Calculations on neutral H<sub>i</sub> in LaCu<sub>2</sub>Ge<sub>2</sub> (I4/mmm) (25-atom cell) with r2SCAN yield a largest shift of a host atom of 0.136 Å. With PBEsol, we obtain for a neutral P interstitial in Ga3PAs2 (Imm2) (30-atom cell) a largest shift of a host atom of 1.352 Å. Calculations on neutral Si<sub>i</sub> in diamond cubic Si (Fd-3m) (54-atom cell) with PBEsol yield a largest shift of a host atom of 0.112 Å. With PBE, we obtain for neutral Fe<sub>i</sub> in AgFeGa<sub>4</sub>Se<sub>8</sub> (C2) (28-atom cell) a largest shift of a host atom of 0.203 Å. With PBE+D3(BJ), we obtain for neutral In<sub>i</sub> in InGa<sub>3</sub>Se<sub>3</sub>S (P3m1) (32-atom cell) a largest shift of a host atom of 0.353 Å. With PBE, we obtain for a neutral O interstitial in Mg2Cd2S3Se (Cmmm) (under -1% of biaxial strain in the (010) plane ({001} on the underlying tetragonal axes), 32-atom cell) a largest shift of a host atom of 0.695 Å. With PBEsol, we obtain for neutral N<sub>i</sub> in ordered Ta<sub>0.6</sub>Nb<sub>0.4</sub>C (C2/m) (30-atom cell) a largest shift of a host atom of 0.278 Å. With PBE, we obtain for a neutral Ga interstitial in 2H-AgGaO2 (P63/mmc) (32-atom cell) a largest shift of a host atom of 1.410 Å. Calculations on neutral Cl<sub>i</sub> in ordered LiCl<sub>0.8</sub>Br<sub>0.2</sub> (Immm) (30-atom cell) with PBEsol yield a largest shift of a host atom of 1.266 Å. Calculations on neutral N<sub>i</sub> in Al<sub>4</sub>N<sub>3</sub>P (Amm2) (32-atom cell) with PBEsol yield a largest shift of a host atom of 0.608 Å. Calculations on neutral F<sub>i</sub> in 2H-WSe<sub>2</sub> (24-atom cell) with PBE+D3(BJ) yield a largest shift of a host atom of 0.977 Å. Calculations on neutral Li<sub>i</sub> in ordered Ga<sub>0.8</sub>Al<sub>0.2</sub>As (I-4) (30-atom cell) with PBEsol yield a largest shift of a host atom of 0.067 Å. Calculations on a neutral Se interstitial in Cu2ZnGeSe4 (I-4) (32-atom cell) with LDA yield a largest shift of a host atom of 1.222 Å. With r2SCAN, we obtain for neutral H<sub>i</sub> in zincblende GaN (32-atom cell) a largest shift of a host atom of 0.175 Å. With LDA, we obtain for neutral H<sub>i</sub> in SiO<sub>2</sub> (P3<sub>1</sub>21) (27-atom cell) a largest shift of a host atom of 0.667 Å. Calculations on neutral In<sub>i</sub> in ordered In<sub>1.5</sub>Ga<sub>0.5</sub>O<sub>3</sub> (R3) (40-atom cell) with PBE yield a largest shift of a host atom of 0.685 Å.